DFT results

r2SCAN+rVV10 shifted to the HSE06 gap gives RbPbTmCl<sub>6</sub> (P312, #149) (remark: 4f levels left out) a direct optical absorption onset E<sub>onset</sub> at 1 μm⁻¹ of 5.63 eV, a calculated absorption onset relative to the band gap of 0.13 eV, a direct optical absorption onset E<sub>onset</sub> at 10 μm⁻¹ of 5.67 eV, a direct absorption coefficient at 589 nm of 0.00 per μm and an ideal PCE at 0.5 μm absorber thickness (direct transitions only) of 0.0 %.
r2SCAN+rVV10 shifted to the HSE06 gap gives C<sub>5</sub>H<sub>5</sub>Br<sub>2</sub>N<sub>3</sub> (Pbcn, #60) a direct optical absorption onset E<sub>onset</sub> at 1 μm⁻¹ of 3.68 eV, a calculated absorption onset relative to the band gap of 0.04 eV, a direct optical absorption onset E<sub>onset</sub> at 10 μm⁻¹ of 3.76 eV, a direct absorption coefficient at 589 nm of 0.00 per μm and an ideal PCE at 0.5 μm absorber thickness (direct transitions only) of 0.6 %.
r2SCAN+U shifted to the HSE06 gap predicts that CrPaO<sub>4</sub> (Pbcn, #60) has a direct optical absorption onset E<sub>onset</sub> at 1 μm⁻¹ of 4.29 eV, a calculated absorption onset relative to the band gap of 0.08 eV, a direct optical absorption onset E<sub>onset</sub> at 10 μm⁻¹ of 4.65 eV, a direct absorption coefficient at 589 nm of 0.00 per μm and an ideal PCE at 0.5 μm absorber thickness (direct transitions only) of 0.0 %.
r2SCAN shifted to the HSE06 gap predicts that BiO6PtSb (P-31c) has a direct optical absorption onset E<sub>onset</sub> at 1 μm⁻¹ of 3.01 eV, a calculated absorption onset relative to the band gap of 0.18 eV, a direct optical absorption onset E<sub>onset</sub> at 10 μm⁻¹ of 3.61 eV, a direct absorption coefficient at 589 nm of 0.00 per μm and an ideal PCE at 0.5 μm absorber thickness (direct transitions only) of 4.5 %.